A Ga atom (bonded to 4 O at 1.82 to 1.91 Å) in non-crystalline InGaZnO4 formed by cooling at 3 kelvin per picosecond (melt-quench model no. 7, without defects) was studied in LAK on r2SCAN geometries (remark: such values missed their lab check; a learned potential made the glass), where its ⁷¹Ga quadrupole coupling C_Q (eQV_zz/h) equals 14.0 MHz.